Computed values

Q: What does B2GP-PLYP-D3(BJ)//ωB97X-D3(BJ) give for the gas-phase DEA reaction MnOCl + e⁻ → MnO⁻ + Cl (remark: not checked against measurements; spin-contaminated)?
A: The 0 K thermochemical threshold energy is 2.40 eV.

Task: estimate the DFT-HSE06 result for the Al_Ti defect in tetragonal strontium titanium trioxide (charge 0, spin 1/2, about C1 symmetry, nucleus: Al with 6 O at 1.88 to 1.95 Å, part of the defect, 1.92 Å from the atom with the most spin) (remark: this charge is never the stable one; some of the distortion may be the host's own; the isotropic part lacks core polarization).
Answer: aluminum-27 A-tensor principal value closest to zero -17.4 MHz, ²⁷Al principal hyperfine constant Aii (middle in magnitude) -19.8 MHz and largest-magnitude principal value of the ²⁷Al hyperfine tensor -20.0 MHz

Task: estimate the PBE0-D3(BJ)//ωB97X-D3(BJ) result for bond scission in a free AlH2(NiPr2) molecule to form AlH2 and NiPr2 (remark: not checked against measurements).
Answer: bond dissociation energy (BDE) at 0 K 3.77 eV

Q: What does ωB97M-V//ωB97X-D3(BJ) give for the gas-phase abstraction Ru(C6H6)(chd) + Cl → Ru(cyclo[CH2CHCHCHCHCH])(C6H6) + HCl (chd: 1,3-cyclohexadiene)?
A: The ratio of the Eckart tunneling-corrected to the uncorrected rate constant for the highest TS at 100 °C is 1, the ratio of the Eckart tunneling-corrected to the uncorrected rate constant for the highest TS at 200 °C is 1, the ratio of the Eckart tunneling-corrected to the uncorrected rate constant for the highest TS at 300 °C is 1 and the ratio of the Eckart tunneling-corrected to the uncorrected rate constant for the highest TS at 400 °C is 1.

Q: What does DFT-PBEsol give for the coincidence interface of B20 CoSi(001) with bcc Ta(110) (6:15 surface cells in registry, relative rotation 1°, tantalum strained by 2.7% and -3.2%) (remark: the same calculation in r2SCAN missed its lab check; an idealized interface; the interface was relaxed in a higher electronic state; its electronic or magnetic state is unsure)?
A: The interfacial adhesion energy is 4.11 J/m².

Task: estimate the transition-state theory on rev-vdW-DF2//r2SCAN+rVV10 result for the reaction O-[C4H12NSi]* + Ru(EtCp)2 → O-Ru(EtCp)* + [C4H12NSi]EtCp (Ru(EtCp)2 = bis(ethylcyclopentadienyl)ruthenium) at a full inhibitor layer of bis(dimethylamino)dimethylsilane (bound by SiMe2(NMe2)2 + H* → SiC4H12N* + C2H7N; 1.4 per nm²) on model native oxide of Cu: Cu2O(100), bridging OH coverage 5.6 per nm² (1.43 nm² supercell, gas pressure 10 Pa) (remark: not checked against measurements; from a constrained structure, not a true saddle; the final products' energy is unknown; with estimated vibrations).
Answer: log10 of the site-normalised net rate (s⁻¹) at 150 °C, parallel reactions not considered -45.5, log10 of the site-normalised net rate (s⁻¹) at 250 °C, parallel reactions not considered -37.1 and log10 of the site-normalised net rate (s⁻¹) at 350 °C, parallel reactions not considered -31.4

Task: estimate the RPBE//rev-vdW-DF2 result for the reaction C2H6* → 2 CH3* on Rh(111) (remark: the reactant is unbound in this method, so this means little).
Answer: forward barrier Ea,fwd, referenced to the adsorbed reactant 2.35 eV

Task: estimate the DFT-HSE06 result for Cr substitutional at the Mo site of freestanding single-layer 2H-MoTe2.
Answer: most stable charge state for EF at midgap 0.00 e, maximum stable defect charge q_max 0.00 e and q_min (stable charge states) -1 e

Q: What does LAK on r2SCAN geometries give for a Ga atom (bonded to 4 O; 3.73 Å from the defect) at an O vacancy holding one H (charge -1; as H on metal; the missing O was bonded to 2 In, 1 Ga and 1 Zn; nearest metals Ga at 1.7 Å, Zn at 2.6 Å, In at 2.6 Å, In at 3.0 Å and Zn at 3.4 Å) in amorphous InGaZnO4 of low density (4.75 g/cm³) (remark: such values missed their lab check; a learned potential made the glass; it may ionize in a larger cell; metals trap two of the electrons, and in HSE06 such forms are almost never as stable as charge +1; includes a lasting rearrangement of the glass)?
A: The ⁷¹Ga quadrupole coupling constant (C_Q) is -25.3 MHz.

Q: What does r2SCAN+rVV10 give for the reaction Hf(NMe2)4 → C8H23HfN4* + H* (by C-H scission; Hf(NMe2)4 = tetrakis(dimethylamido)hafnium) at a full inhibitor layer of butanoic acid (bound by nPrCOOH → C4H7O2* + ½ H2; 6.3 per nm²) on bare Ru(0001) (1.57 nm² cell) (remark: not checked against measurements; from a constrained structure, not a true saddle; the inhibitors move aside, over an unknown barrier)?
A: The ΔETS (vs. separated reactants) is 6.68 eV, the reaction barrier from the adsorbed state is 7.25 eV and the inhibitor-induced shift in transition-state energy (inhibited minus uninhibited surface, each at its best site) is 10.26 eV.

Q: What does RPBE + Boltzmann transport give for breithauptite (NiSb) (P63/mmc) (remark: the same calculation in r2SCAN missed its lab check)?
A: The ρa(373 K), phonon-limited is 12.8 μΩ-cm, the phonon-limited electrical resistivity along c at 373 K is 16.6 μΩ-cm and the average electrical resistivity over crystal directions at 373 K, phonon scattering only is 13.9 μΩ-cm.

Q: What does DFT-r2SCAN give for a Zn atom (bonded to 4 O and 1 H; to 4 O without the defect; 1.89 Å from the defect) at an O vacancy holding two H (charge +2; as one H on metal and a hydroxyl; the missing O was bonded to 2 Ga and 1 Zn; nearest metals Ga at 1.8 Å, Zn at 1.9 Å, Ga at 2.0 Å, Ga at 3.2 Å and Ga at 3.4 Å) in amorphous mixed oxide of indium, gallium and zinc in the atomic proportions 1:1:4 (remark: such values missed their lab check; a learned potential made the glass)?
A: The ⁶⁷Zn quadrupole coupling constant (C_Q) is -16.9 MHz and the ηQ is 0.16.